## hexagonal germanium(IV) oxide, Va_O-Va_O, charge +1, spin 1/2, about C1 symmetry, nucleus: Ge with 3 O at 1.76 to 1.77 Å and 1 Ge at 2.56 Å, 2.56 Å from the atom with the most spin
HSE results
remark: this charge is never the stable one
nuclear quadrupole coupling constant CQ of ⁷³Ge: 24.6 MHz
electric field gradient asymmetry parameter: 0.64
Voronoi spin population of the atom: 0.182 electrons
Ns↑ − Ns↓ in the atom's PAW sphere: 0.073 electrons
p contribution to the site's PAW-sphere spin magnetisation: 0.068 electrons
d-orbital spin population in the atom's PAW sphere: 0.003 electrons

## α-quartz SiO2 (P3221), Ge on Si's site next to interstitial O, charge +2, spin 1, about C1 symmetry, nucleus: Ge with 4 O at 1.69 to 1.91 Å, part of the defect, 3.3 Å from the atom with the most spin
PBEsol on HSE06 geometries results
nuclear quadrupole coupling constant CQ of ⁷³Ge: -56.7 MHz
Voronoi spin population of the atom: 0.000 electrons